At the r2SCAN level, CoPtCu3Al3 (P4mm) (on the lattice of CoPtNi3Al3) shows a compression modulus of 215 GPa.
According to SevenNet-l3i5 (machine-learned potential), trigonal Ca₃Ga₃Si₂SbO₁₄ (P321) has a compression modulus of 101 GPa.
At the SevenNet-l3i5 (machine-learned potential) level, trigonal TaMo₂Si₂C₅ (P3m1) shows a compression modulus of 204 GPa.
According to SevenNet-l3i5 (machine-learned potential), tetragonal MnNi₆Cd (P4/mmm) has a compression modulus of 151 GPa.
At the PBEsol level, monoclinic Gd₂Zn₂Cu (C2/m) shows a compression modulus of 69 GPa.
According to r2SCAN, orthorhombic Cu₃Co₂PtNi₂ (Fmmm) has a compression modulus of 193 GPa.
According to r2SCAN, monoclinic Sr₄BiBr₅ (C2/m) has a compression modulus of 15 GPa.
According to PET-OMat-S (machine-learned potential), Pt2GeSn (Fdd2) has a compression modulus of 122 GPa.
At the PET-MAD-S 1.6 (machine-learned potential) level, hexagonal Ti₄GeC₂Se (P6̄m2) shows a compression modulus of 136 GPa.
At the Stillinger-Weber (force field) level, orthorhombic CdZn₃Se₃Te (Ima2) shows a compression modulus of 67 GPa.
At the PBEsol level, rhombohedral CaSnCl₆ (R3̄) shows a compression modulus of 21 GPa.
At the PBEsol level, cubic NaBaHfNbO₆ (F4̄3m) shows a compression modulus of 182 GPa.
At the SevenNet-0 (machine-learned potential) level, MnRu3 (Pmmn) shows a compression modulus of 277 GPa.
At the HSE06 level, rhombohedral Ba₂PBr (R3̄m) shows a compression modulus of 28 GPa.
According to r2SCAN, cubic Ba₂SrMoO₆ (Fm3̄m) has a compression modulus of 115 GPa.
At the PET-MAD-S 1.6 (machine-learned potential) level, tetragonal Na₂ZnSnS₄ (I4̄2m) shows a compression modulus of 41 GPa.
At the HSEsol+SOC level, tetragonal ZrCdAl₂ (P4/mmm) (on the lattice of ZrGaAl2) shows a compression modulus of 149 GPa.
At the SevenNet-l3i5 (machine-learned potential) level, Sc3SnO2 (P63/mmc) (on the lattice of Sc3SnN2) shows a compression modulus of 128 GPa.
According to PET-OMat-S (machine-learned potential), monoclinic MoWFe₂As₄ (Pm) has a compression modulus of 142 GPa.
According to PET-OMat-S+D3(BJ) (machine-learned potential), hexagonal Ba₃As₂Sb (P6̄2m) has a compression modulus of 31 GPa.
According to PBEsol, Nb2Ge (I4/mcm) has a compression modulus of 193 GPa.
According to HSE06, cubic Ca₂AlNbO₆ (Fm3̄m) has a compression modulus of 193 GPa.
At the CHGNet 0.3.0 (machine-learned potential) level, 1:2 ordered perovskite barium nickel niobate shows a compression modulus of 122 GPa.
According to PET-OMAD-S+D3(BJ) (machine-learned potential), hexagonal BiSeBr (bismuth selenobromide) (P6₃mc) has a compression modulus of 30 GPa.